{"compound": "Tl2TcI4Br2", "space_group": "C2/m, No. 12", "method": "r²SCAN+rVV10", "field gradient Vzz (I) [×10²¹ V/m²]": 41.0, "field gradient's asymmetry (I)": 0.18, "quadrupole coupling size (I) [MHz]": 683, "highest NQR line (I) [MHz]": 203, "field gradient Vzz (Br) [×10²¹ V/m²]": 29.0, "field gradient's asymmetry (Br)": 0.07}
{"compound": "La3BiMn8O20", "space_group": "Pm", "method": "r²SCAN+U shifted to the HSE06 gap", "refractive index at 589 nm (nearly perpendicular to the bc plane)": 2.33, "refractive index at 589 nm (at 4° from c)": 2.50, "refractive index at 589 nm (along b)": 2.51}
{"compound": "Th2Ru6C5", "space_group": "P4/mbm", "method": "r2SCAN meta-GGA", "mean Bader basin volume (Th) [Å³]": 18.9, "mean Bader basin volume (Ru) [Å³]": 15.7, "mean Bader basin volume (C) [Å³]": 8.2}
{"compound": "Ba5Ta2O9(O2)", "space_group": "C2/c, No. 15", "method": "r²SCAN shifted to the HSE06 gap", "onset of direct absorption at 1 per μm [eV]": 5.10, "calculated onset above band gap [eV]": 0.45, "onset of direct absorption at 10 per μm [eV]": 6.14, "direct absorption at 589 nm [per μm]": 0.00, "efficiency of an ideal solar cell 0.5 μm thick by direct absorption [%]": 0.0}